First-principles data

* GaPt2Ti (space group #194), (10-10)-oriented surface, 7.3 Å thick layer: DFT-r2SCAN work function 4.4 eV
* Li2TlAsS4 (space group I-42m): DFT (LDA) bulk modulus 37 GPa